## Au$_{3}$Bi$_{4}$Y$_{3}$ in I$\bar{4}$3d, Mg substituting for Y
HSE06 results
acceptor ionization energy (1-/0): 0.00 eV
transition level ε(1-/0) measured down from the CBM: 0.74 eV

## B$_{13}$C$_{2}$ in R$\bar{3}$m, (10$\bar{1}$4) slab, 3 B termination above 3 B and C
r²SCAN results
vacuum work function: 4.73 eV

## Heusler AlHfPd$_{2}$, neutral Hf-site vacancy, Hf-rich growth conditions
r²SCAN results
defect formation energy without geometry optimisation: 2.56 eV
change in net magnetisation: 0.0 μB

## CoPW in Pnma, isolated Mn impurity
r²SCAN results
remark: it replaces W; with a chemical potential of 0.0 eV for the replaced atom
heat of solution ΔH$_{sol}$ from the pure element: -0.66 eV

## AsNa$_{3}$S$_{3}$ in P2$_{1}$3, S self-interstitial
r2SCAN with HSE06 band edges results
remark: further charges may be stable
number of unpaired electrons in the +2 charge state: 0.00
number of unpaired electrons in the +1 charge state: 1
number of unpaired electrons in the 0 charge state: 0.00
number of unpaired electrons in the -2 charge state: 0.00

## Pb2ZrTiO6 in P4mm, Pb vacancy, in the growth that favours it most
r2SCAN with HSE06 band edges results
remark: further charges may be stable
formation energy in the 0 charge state with the Fermi level at the valence band maximum: 3.60 eV
formation energy in the -2 charge state with the Fermi level at the valence band maximum: 3.90 eV

## Al$_{3}$Ca$_{2}$Zn in Cm, (010) slab, Al3Ca2Zn termination above Al3Ca2Zn
r²SCAN results
γ$_{surf}$: 1.05 J m-2

## Au$_{2}$Sn$_{2}$Sr in P4/nmm, (001) slab, a half layer of Au termination above Sr and, on the other side, a half layer of Au termination above 2 Sn
r²SCAN results
avg. surface energy γ$_{s}$: 0.84 J m-2
mean tensile surface stress averaged over in-plane directions: 0.4 N/m